Simulation summary

Within PBEsol, the (100) Sc5SbSe5 surface in C2/m, no. 12 (d_slab = 11.5 Å) is found to have a work function of 3.84 eV.

Within r²SCAN+SOC, the (110) surface of Sc4Te4Se in C2/m (15.1 Å film) is found to have a work function of 3.69 eV.